1. wurtzite GaN, Cd substituting for Ga (Cd_Ga), μ_tot(q = 0) = 1 μB, μ_tot(q = -1) = 0 μB: HISS + one-dimensional multiphonon theory with HSE06 coupling (remark: from an extrapolated curve; near or past the s-wave limit, so it only shows fast capture; such values missed their lab check badly, and real capture can be far faster) direct multiphonon-emission cross section for valence-band hole capture at 300 K, q = -1 8.1e-13 cm²
2. monoclinic HfO2 (P21/c), Tc on Hf's site, net spin 2 μB at charge +1 and 3 μB at charge 0: HSE06 + one-dimensional multiphonon theory (remark: the host also self-traps holes; from an extrapolated curve; depends on where the coupling is taken; such values missed their lab check badly, and real capture can be far faster) direct multiphonon-emission cross section for valence-band hole capture at 300 K, q = 0 1.3e-16 cm², direct multiphonon-emission cross section for valence-band hole capture at 150 K, q = 0 9.6e-17 cm², direct multiphonon-emission cross section for valence-band hole capture at 450 K, q = 0 1.8e-16 cm², C_p (300 K, direct multiphonon capture, defect charge q = 0 before capture) 8.8e-10 cm³/s, local Arrhenius activation energy of the cross-section for capturing a hole at charge 0, near 300 K 0.02 eV
3. alpha-quartz SiO2 (P3_221), Se substituting for O (Se_O), μ_tot(q = +1) = 1 μB, μ_tot(q = 0) = 0 μB: HSE06 + one-dimensional multiphonon theory (remark: such values missed their lab check badly, and real capture can be far faster) direct multiphonon-emission cross section for valence-band hole capture at 300 K, q = 0 1.1e-18 cm², direct multiphonon-emission cross section for valence-band hole capture at 150 K, q = 0 8.8e-19 cm², direct multiphonon-emission cross section for valence-band hole capture at 450 K, q = 0 1.7e-18 cm², C_p (300 K, direct multiphonon capture, defect charge q = 0 before capture) 6e-12 cm³/s, local Arrhenius activation energy of the cross-section for capturing a hole at charge 0, near 300 K 0.02 eV
4. 4H-SiC (P63mc), Re on Si's site, on the quasi-cubic site of Si, net spin 1 μB at charge +2 and 2 μB at charge +1: HSE06 + one-dimensional multiphonon theory (remark: such values missed their lab check badly, and real capture can be far faster) direct multiphonon-emission cross section for valence-band hole capture at 300 K, q = +1 6.4e-19 cm², direct multiphonon-emission cross section for valence-band hole capture at 150 K, q = +1 1.2e-19 cm², direct multiphonon-emission cross section for valence-band hole capture at 450 K, q = +1 1.3e-18 cm², C_p (300 K, direct multiphonon capture, defect charge q = +1 before capture) 5.9e-12 cm³/s, local Arrhenius activation energy of the cross-section for capturing a hole at charge +1, near 300 K 0.05 eV
5. beta-Si3N4 (P63/m), Pt on Si's site, net spin 1 μB at charge -1 and 0 μB at charge -2: r2SCAN + one-dimensional multiphonon theory with HSE06 coupling (remark: the spin is unsure; other routes probably dominate; such values missed their lab check badly, and real capture can be far faster) σ_n (direct multiphonon, 300 K, q = -1) 7.6e-24 cm²
6. wurtzite AlN (P63mc), Y on Al's site next to a vacancy of Al, net spin 1 μB at charge -2 and 0 μB at charge -3, in a metastable form at charge -2: r2SCAN + one-dimensional multiphonon theory with HSE06 coupling (remark: the carrier changes its orbital on the way; from an extrapolated curve; other routes probably dominate; such values missed their lab check badly, and real capture can be far faster) direct multiphonon-emission cross section for valence-band hole capture at 300 K, q = -3 7.8e-21 cm²
7. zinc-blende SiGe (F-43m), Se on Si's site, an ordered alloy, net spin 0 μB at charge +2 and 1 μB at charge +1: r2SCAN + one-dimensional multiphonon theory with HSE06 coupling (remark: other routes probably dominate; such values missed their lab check badly, and real capture can be far faster) direct multiphonon-emission cross section for valence-band hole capture at 300 K, q = +1 1.9e-23 cm²
8. beta-Ga2O3 (C2/m), interstitial C, net spin 1 μB at charge +3 and 0 μB at charge +2, in a metastable form at charge +2: HISS + one-dimensional multiphonon theory with HSE06 coupling (remark: one charge is never the lowest (negative U); a lower electronic state was found; one vibration describes it poorly; near or past the s-wave limit, so it only shows fast capture; such values missed their lab check badly, and real capture can be far faster) σ_n (direct multiphonon, 300 K, q = +3) 1.1e-11 cm²
9. diamond cubic Si (Fd-3m), Be on Si's site, net spin 1 μB at charge -1 and 0 μB at charge -2: HSE06 + one-dimensional multiphonon theory (remark: from an extrapolated curve; other routes probably dominate; such values missed their lab check badly, and real capture can be far faster) direct multiphonon-emission cross section for valence-band hole capture at 300 K, q = -2 2.7e-14 cm², direct multiphonon-emission cross section for valence-band hole capture at 150 K, q = -2 2.1e-14 cm², direct multiphonon-emission cross section for valence-band hole capture at 450 K, q = -2 4e-14 cm², C_p (300 K, direct multiphonon capture, defect charge q = -2 before capture) 4.2e-07 cm³/s, local Arrhenius activation energy of the cross-section for capturing a hole at charge -2, near 300 K 0.02 eV
10. InGaZnO4 (P2/m), vacant O site complexed with Mg substituting for Zn (Va_O–Mg_Zn), ordered cation arrangement, O site bonded to 3 In and 1 Zn at 2.12 Å on average, net magnetization 0 μB (q = +2), 1 μB (q = +1): r2SCAN + one-dimensional multiphonon theory with HSE06 coupling (remark: one charge is never the lowest (negative U); the pair isn't bound at some charges; from an extrapolated curve; near or past the s-wave limit, so it only shows fast capture; such values missed their lab check badly, and real capture can be far faster) σ_n (direct multiphonon, 300 K, q = +2) 7.9e-14 cm²
11. corundum (Al2O3), interstitial O (O_i), μ_tot(q = +1) = 1 μB, μ_tot(q = 0) = 0 μB: HSE06 + one-dimensional multiphonon theory (remark: the carrier changes its orbital on the way; from an extrapolated curve; near or past the s-wave limit, so it only shows fast capture; depends on where the coupling is taken; such values missed their lab check badly, and real capture can be far faster) direct multiphonon-emission cross section for valence-band hole capture at 300 K, q = 0 4.4e-14 cm², direct multiphonon-emission cross section for valence-band hole capture at 150 K, q = 0 6.2e-14 cm², direct multiphonon-emission cross section for valence-band hole capture at 450 K, q = 0 3.6e-14 cm², C_p (300 K, direct multiphonon capture, defect charge q = 0 before capture) 3.5e-07 cm³/s, local Arrhenius activation energy of the cross-section for capturing a hole at charge 0, near 300 K -0.01 eV
12. MgO (Fm-3m), P on O's site, net spin 0 μB at charge +3 and 1 μB at charge +2: DD-r2SCAN + one-dimensional multiphonon theory with HSE06 coupling (remark: it has rearranged away from the named sites; a lower electronic state was found; one charge is never the lowest (negative U); the carrier changes its orbital on the way; one vibration describes it poorly; from an extrapolated curve; other routes probably dominate; such values missed their lab check badly, and real capture can be far faster) σ_n (direct multiphonon, 300 K, q = +3) 2.3e-20 cm²
13. wurtzite ZnO (P63mc), vacancy of Zn, net spin 2 μB at charge 0 and 1 μB at charge -1: HISS + one-dimensional multiphonon theory with HSE06 coupling (remark: from an extrapolated curve; such values missed their lab check badly, and real capture can be far faster) σ_n (direct multiphonon, 300 K, q = 0) 7.6e-20 cm²
14. monoclinic ZrO2, In substituting for Zr (In_Zr), μ_tot(q = +1) = 2 μB, μ_tot(q = 0) = 1 μB: HSE06 + one-dimensional multiphonon theory (remark: the same atoms are lower as another defect; the host also self-traps holes; from an extrapolated curve; near or past the s-wave limit, so it only shows fast capture; such values missed their lab check badly, and real capture can be far faster) direct multiphonon-emission cross section for valence-band hole capture at 300 K, q = 0 2.1e-15 cm², direct multiphonon-emission cross section for valence-band hole capture at 150 K, q = 0 9.3e-16 cm², direct multiphonon-emission cross section for valence-band hole capture at 450 K, q = 0 3.3e-15 cm², C_p (300 K, direct multiphonon capture, defect charge q = 0 before capture) 1.3e-08 cm³/s, local Arrhenius activation energy of the cross-section for capturing a hole at charge 0, near 300 K 0.03 eV
15. cubic GaAs, P substituting for Ga (P_Ga), total magnetic moment 1 μB for q = +1 and 0 μB for q = 0, metastable configuration at q = 0: r2SCAN + one-dimensional multiphonon theory with HSE06 coupling (remark: the same atoms are lower as another defect; other routes probably dominate; such values missed their lab check badly, and real capture can be far faster) σ_n (direct multiphonon, 300 K, q = +1) 6.4e-14 cm²
16. rutile TiO2, Ag substituting for Ti (Ag_Ti), μ_tot(q = +1) = 0 μB, μ_tot(q = 0) = 1 μB: HSE06 + one-dimensional multiphonon theory (remark: the same atoms are lower as another defect; depends on the cell's size; the host also self-traps holes; other routes probably dominate; such values missed their lab check badly, and real capture can be far faster) direct multiphonon-emission cross section for valence-band hole capture at 300 K, q = 0 6.6e-18 cm², direct multiphonon-emission cross section for valence-band hole capture at 150 K, q = 0 1e-17 cm², direct multiphonon-emission cross section for valence-band hole capture at 450 K, q = 0 4.8e-18 cm², C_p (300 K, direct multiphonon capture, defect charge q = 0 before capture) 4.8e-11 cm³/s, local Arrhenius activation energy of the cross-section for capturing a hole at charge 0, near 300 K -0.02 eV